First-principles data

At the PET-OMat-S (machine-learned potential) level, HfTiNbN$_{3}$ [P3m1] shows a ΔE$_{f}$ of -1.51 eV per atom.
According to SevenNet-l3i5 (machine-learned potential), KPbF$_{3}$ [Pm$\bar{3}$m] has a ΔE$_{f}$ of -2.51 eV per atom.
According to r2SCAN meta-GGA, Lu$_{6}$PdIn$_{2}$ [P$\bar{6}$2m] has a ΔE$_{f}$ of -0.49 eV per atom.
According to DFT (PBEsol), ordered Sn$_{0.3125}$Ge$_{0.625}$Si$_{0.0625}$ [P3m1] has a ΔE$_{f}$ of 0.08 eV per atom.